Computed values

r2SCAN+rVV10//rev-vdW-DF2 gives CH2OH adsorbed on Rh(111) already carrying 7.0 Cl adatoms per square nanometre (cell cross-section 1.01 nm^2) (remark: the same calculation in rev-vdW-DF2 missed its lab check on clean surfaces; the slab's lower magnetic state isn't used) a formation energy relative to CH4(g), H2O(g) and H2(g) of 1.46 eV and a ΔΔE_ads vs. clean surface (positive = weaker binding) of 0.59 eV.